{"compound": "monoclinic ordered W0.5Mo0.5Si2", "space_group": "C2/m", "system": "(1 1 0)-oriented surface, 8.9 Å thick", "method": "DFT (PBE)", "work function Φ [eV]": 4.96}
{"compound": "MnTe2", "system": "slab cut parallel to the (001) plane, thickness: approx. 8 Å", "method": "DFT (PBE)", "work function Φ [eV]": 4.89}
{"compound": "Pd4Se", "space_group": "P-421c", "system": "(001) surface, 8.5 Å film", "method": "DFT (r2SCAN)", "work function Φ [eV]": 4.77}
{"compound": "orthorhombic Cu2AgPt", "space_group": "Pmm2", "system": "(1 1 0)-oriented surface, 4.4 Å thick", "method": "DFT (PBEsol)", "work function Φ [eV]": 5.15}